Simulation summary

AlGa2P3 [P3m1], (11-20) surface plane, 5.8 Å thick layer by LDA (remark: doubtful: it includes the strain energy of another functional's geometry) -> surface energy per unit area 1.09 J m-2
In2PAs [P3m1], (11-20) surface plane, 6.4 Å thick layer by GGA-PBE -> surface energy per unit area 0.48 J m-2
AuNa2 [I4/mcm], (101) surface plane, 10.9 Å thick layer by LDA -> surface energy per unit area 0.50 J m-2
PdTeSe [P3m1], (11-20) surface plane, 9.9 Å thick layer by GGA-PBEsol (remark: doubtful: it includes the strain energy of another functional's geometry) -> surface energy per unit area 0.68 J m-2
SnPb4Se5 [R-3m], (11-20) surface plane, 8.6 Å thick layer by GGA-PBEsol -> surface energy per unit area 0.35 J m-2
cubic indium(III) phosphide [F-43m], (110) surface plane, 4.2 Å thick layer by GGA-PBEsol -> surface energy per unit area 0.58 J m-2 [observed: surface energy 0.86 J/m² (single crystal, (110) face, indentation bend fracture)]
SnGe2O6 [C2/c], (001) surface plane, 7.9 Å thick layer by r²SCAN -> surface energy per unit area 1.53 J m-2
TaScBa2S6 [R-3], (11-20) surface plane, 14.1 Å thick layer by GGA-PBE -> surface energy per unit area 0.40 J m-2
ZnCdO2 [R3m], (11-20) surface plane, 6.9 Å thick layer by GGA-PBEsol (remark: doubtful: it includes the strain energy of another functional's geometry) -> surface energy per unit area 0.72 J m-2
rutile HfO2 [P42/mnm], (100) surface, 7.3 Å film by GGA-PBE -> surface energy per unit area 1.26 J m-2
calcium diantimonide [P21/m], (010) surface plane, 4.3 Å thick layer by GGA-PBE -> surface energy per unit area 0.48 J m-2
AgGaSSe [Cc], (010) surface, 12.3 Å film by r2SCAN+rVV10 (remark: doubtful: it includes the strain energy of another functional's geometry) -> surface energy per unit area 0.51 J m-2
SiC3 [R3m], (11-20) surface plane, 7.1 Å thick layer by GGA-PBEsol -> surface energy per unit area 2.28 J m-2
BiPb [P4/mmm], (110) surface plane, 9.8 Å thick layer by GGA-PBE (remark: doubtful: it includes the strain energy of another functional's geometry) -> surface energy per unit area 0.30 J m-2
lithium hexafluorohafnate [P-31m], (10-10) surface plane, 8.6 Å thick layer by r²SCAN (remark: doubtful: it includes the strain energy of another functional's geometry) -> surface energy per unit area 0.37 J m-2
MoW2Ge2Si4 [Fmm2], (100) surface plane, 6.9 Å thick layer by rev-vdW-DF2 (remark: doubtful: it includes the strain energy of another functional's geometry) -> surface energy per unit area 2.25 J m-2